DFT results

SrCuBi [P-6m2, No. 187], (11-20)-oriented surface, film 13.6 angstroms in thickness by PBEsol → work function Φ 3.45 eV
La2AgZn4Ge3 [P-4m2], neutral Zn vacancy (site 3 of 3), 30-atom cell by vdW-DF2 → DOS near E_F (about ±0.4 eV) 0.391 states/eV per atom
LaPt2AlSi [P4/nmm, No. 129] by PBEsol → DOS near E_F (about ±0.4 eV) 0.682 states/eV per atom
LaScPt2Ge2 [P-3m1], (11-20) surface, 8.7 Å film by r2SCAN → average distance from each atom to its closest neighbor 2.656 Å, separation of the film's two opposite outermost atomic planes 6.894 Å, shortest interatomic distance 2.493 Å
Pd8Au3, slab cut parallel to the (100) plane, around 8 Å thick, {510} surface in the parent cubic setting, substitutional Pt on the outermost Pd sites by HSE06 → calculated energy gap 0.00 eV
Zr4NiAg [P4/mcc] by PBEsol (remark: without LO-TO splitting) → top zone-centre optical mode 254 cm-1
chalcopyrite ZnSiP2 [I-42d, No. 122], Mg_Zn defect, 1 out of 8 by DD-RSH-CAM (remark: doubtful) → calculated largest gap near E_F 1.965 eV [expt.: undoped ZnSiP2 (I-42d): band gap 2.14 eV (124 K, pseudodirect or indirect, weak, E perpendicular to c, possibly defect-related, absorption)]
Y2ScGe2 [P4/mbm, No. 127], (1 0 0)-oriented surface, film 10.9 angstroms in thickness by HSE06 → DOS near E_F (about ±0.2 eV) 0.615 states/eV per atom
NiBi [Cmcm] by HSE03+SOC → DOS near E_F (about ±0.2 eV) 0.488 states/eV per atom, average v_F 6.066 10⁵ m/s
SrYPt2P2 [P-3m1], (11-20) surface, 4.1 Å film by PBEsol → DOS near E_F (about ±0.2 eV) 0.412 states/eV per atom
Pt2B [P63/mmc, No. 194], Pb_Pt defect, 1 out of 16 by r2SCAN → DOS near E_F (about ±0.4 eV) 0.380 states/eV per atom
Ba2GeAs2 [P21/c, No. 14], Se_As defect (site 2 of 2), 1 out of 16 by r2SCAN+D3(BJ) → net spin magnetic moment per cell 1 μB, largest on-site spin moment 0.111 μB
Ir6InAl [P4/mmm, No. 123] by HSE06 → DOS near E_F (about ±0.4 eV) 0.704 states/eV per atom
Ge5C3 [I-42m] by PET-OMAD-S+D3(BJ) (machine-learned potential) → E_form 0.47 eV atom⁻¹
La3GaSi [P21/m], (010) surface, 7.3 Å film by PBEsol → surface energy σ 1.03 J/m²
CaAuZn3 [C2/c], neutral Au vacancy, 30-atom cell by r2SCAN+SOC → DOS near E_F (about ±0.4 eV) 0.427 states/eV per atom